AM05 gives AgGaTeSe in I212121 an E_mix (ref. AgGaTe2 and AgGaSe2, both P-4m2) of 6.559 meV per atom.